Within PBEsol on r2SCAN+rVV10 geometries, the Ruddlesden–Popper (RP) compound Ca$_2$HfO$_4$ ((001) film under 0% biaxial strain, Pbca, axes of the ideal Ruddlesden-Popper cell with a ≤ b) (remark: not checked against measurements) is found to have a mean Born effective charge of Ca along a of 2.31 e, a mean Born effective charge of Ca along b of 2.31 e, a mean Born effective charge of Ca along c of 2.51 e, a mean Born effective charge of Hf along a of 5.52 e, a mean Born effective charge of Hf along b of 5.52 e and a mean Born effective charge of Hf along c of 4.81 e.